Calculated properties

Ca2Cu3 [Cmce] was studied in r2SCAN, where its mean Bader charge on calcium atoms equals 1.29 e and its mean Bader charge on copper atoms equals -0.86 e. Within r2SCAN+rVV10, tetragonal KPb2Br5 [I4/mcm, #140] is found to have an energy separation between the two highest valence bands of 0.00 eV. orthorhombic Ca5LaAu6 [Cmmm, #65] was studied in r2SCAN, where its reflectivity at 450 nm equals 28 %, its reflectivity at 550 nm equals 58 %, its reflectivity at 633 nm equals 69 % and its reflectivity at 650 nm equals 69 %. Within r2SCAN+rVV10, monoclinic ordered RuI1.5Cl1.5 [Pm, #6] is found to have a magnetization M of 0.0 μB per atom. Within r2SCAN+rVV10, K3Tl2US6 [P-1] is found to have an electron effective mass me* along the a direction of 1.9 m_e. Within r2SCAN, orthorhombic RhPt3Al2 [Pmc2_1, #26] is found to have a ħω_p of 3.36 eV, a square root of the mean-square Fermi velocity of 3.86 ×10⁵ m/s, a resistivity–mean free path product (ρλ) of 18.6 ×10⁻¹⁶ Ω m², a minimum plasma frequency of 2.94 eV, a maximum plasma frequency of 4.04 eV and a ρλ along the most favorable axis of 14.2 ×10⁻¹⁶ Ω m². TlAgNpBr6 [P-31c] was studied in r2SCAN+rVV10, where its calculated Eg equals 1.1 eV. hexagonal NaTaSeS [P6_3mc, #186] was studied in r2SCAN, where its mean Bader charge on sodium atoms equals 0.84 e, its mean Bader charge on tantalum atoms equals 1.53 e, its mean Bader charge on selenium atoms equals -1.11 e and its mean Bader charge on sulfur atoms equals -1.26 e. orthorhombic AgCrGeSe3 [Cmcm, #63] was studied in r2SCAN, where its pressure derivative of the band gap equals -11.7 meV/GPa, its calculated band-gap deformation potential dE_g/d ln V equals 0.47 eV, its calculated V(∂Eg^dir/∂V) equals -0.83 eV, its log-log slope of magnetic moment versus volume equals 0.22 and its hydrostatic bulk modulus equals 40.6 GPa. Within r2SCAN, rhombohedral cesium hexafluorophosphate (CsPF6) [R-3m, #166] is found to have a 5p orbital population per Cs atom (occupied states) of 6.0, a barycentre of the filled part of the Cs 5p band referenced to the valence band edge Ev of -3.50 eV, a 3p orbital population per P atom (occupied states) of 0.8, a barycentre of the filled part of the P 3p band referenced to the valence band edge Ev of -5.21 eV, a 2p orbital population per F atom (occupied states) of 5.6 and a barycentre of the filled part of the F 2p band referenced to the valence band edge Ev of -2.11 eV. Within r2SCAN, SrAg3In6 [P21/m] is found to have a calculated Eg of 0.0 eV. Cs4Ag3CuF12 [Im-3m] was studied in r2SCAN+U, where its formation energy per atom equals -2.2 eV/atom.